compound & system & functional & remark & ionization energy [eV] \\
\hline
W₂MoS₃Te₃ & 2D slab & HSE06@PBE & doubtful & 5.95 \\
ZnTe & slab model of the (101̄0) surface, slab thickness of about 7 Å & DFT (PBEsol) & - & 5.19 \\